optB88-vdW predicts that a neutral vacant carbon site (VC) (next to 3 Mo and 3 Zr) in Zr2Ta2MoC5 (space group #12) (30-atom simulation cell) has an electronic density of states near the Fermi level (within about 0.4 eV) of 0.339 states/eV per atom.
optPBE-vdW predicts that a neutral platinum-on-manganese antisite (PtMn) in Mn2PtNi5 (space group #55) (32-atom simulation cell) has an electronic density of states near the Fermi level (within about 0.4 eV) of 1.160 states/eV per atom, a spin polarization around the Fermi energy of 4.03 %, a total magnetization of the cell of 34.13 μB and a largest on-site spin moment of 3.230 μB.